Calculated properties

r2SCAN predicts that SnO:Na (N_Na = 10^19.6 cm⁻³, T_growth = 400 °C, anion share = 1) has a log10 of the holes per cm³ of 19.62 and a supersaturation of 0.0155 eV.
PBEsol predicts that ZrO2: monoclinic ZrO2 with 1 C and 1 Y added, and 1 Zr removed, in charge state −1, structure 2128f7 has an energy from the start of -0.07 eV.